{"compound": "Cd3SbBr3", "space_group": "Pm-3m", "method": "optB88-vdW", "E_f [eV/atom]": -0.70}
{"compound": "Sn2Fe5Si", "space_group": "Cmmm", "method": "DFT-r2SCAN", "remark": "not the ground state; doubtful: it relaxed to a cell whose proportions differ from the given one's by over 8%", "E_f [eV/atom]": 0.28}
{"compound": "ZrHfB", "space_group": "P2/m", "system": "+0.8% equibiaxial strain in (001)", "method": "DFT-PBEsol", "density of electronic states g(E) within roughly 0.4 eV on either side of the Fermi level [states/eV per atom]": 0.616, "E(ε) − E(0) [meV atom⁻¹]": 1.847, "mean biaxial stress (tension positive) [GPa]": 2.478}
{"compound": "NaNCO", "space_group": "R3m", "system": "+1.2% equibiaxial strain in (0001)", "method": "GW (G0W0@PBE)", "calculated direct band gap [eV]": 7.831}
{"compound": "Sn3ZnPt4Ce2", "space_group": "P-4m2", "system": "-0.75% equibiaxial strain in (110)", "method": "DFT-PBEsol", "magnetic moment per atom [μB per atom]": 0.17}
{"compound": "Cd5ZnSSe5", "space_group": "P3m1", "system": "-2% biaxial strain in the (0001) plane", "method": "evGW@r²SCAN", "calculated direct band gap [eV]": 1.692}
{"compound": "Al6PAs5", "space_group": "R3", "method": "DFT-PBEsol", "elastic constant C33 [GPa]": 150.9, "elastic constant C44 [GPa]": 31.77, "ν_VRH": 0.277, "empirically estimated Vickers hardness [GPa]": 5.884, "polycrystalline longitudinal sound velocity [km s⁻¹]": 6.018, "polycrystalline transverse sound velocity [km s⁻¹]": 3.340}
{"compound": "Pt3V", "space_group": "Pmmn", "method": "DFT-HSE06", "bulk elastic modulus [GPa]": 279}
{"compound": "AuNi4Ti", "space_group": "F-43m", "method": "EAM (force field)", "lowest ω_opt(Γ) (< 0 if imaginary) [cm⁻¹]": 72.71}
{"compound": "GeSe2", "space_group": "R-3m", "method": "r²SCAN-L", "density of electronic states g(E) within roughly 0.2 eV on either side of the Fermi level [states/eV per atom]": 0.307, "mean Fermi velocity ⟨v_F⟩ [10⁵ m/s]": 2.921}
{"compound": "WCuO3F2", "space_group": "P2_1/m", "method": "DFT-r2SCAN", "calculated bandgap energy [eV]": 1.65}
{"compound": "Ir3Pt4W", "space_group": "I4/mmm", "method": "rev-vdW-DF2", "density of electronic states g(E) within roughly 0.2 eV on either side of the Fermi level [states/eV per atom]": 1.044}
{"compound": "MoAs2", "space_group": "Cmc2_1", "system": "-2% equibiaxial strain in (001)", "method": "PBEsol+DMFT", "long-time d-shell moment in the paramagnet (maximum over sites) [μB]": 0.078, "maximum equal-time d-shell moment [μB]": 1.724, "QP mass enhancement": 1.107}
{"compound": "CrZrHf2N4", "space_group": "Pmmm", "method": "DFT-HSE06", "polycrystalline longitudinal sound velocity [km s⁻¹]": 6.818, "polycrystalline transverse sound velocity [km s⁻¹]": 4.088, "Debye temperature from elastic constants [K]": 602.4}
{"compound": "HfGa2MgN4", "space_group": "P2/m", "system": "fixed MgSc2HfN4 cell", "method": "DFT-PBEsol", "median photon energy hν for optical transitions [eV]": 5.354}
{"compound": "Ba2Sb2O7", "space_group": "C2/m", "method": "DFT (LDA)", "calculated bandgap energy [eV]": 2.32}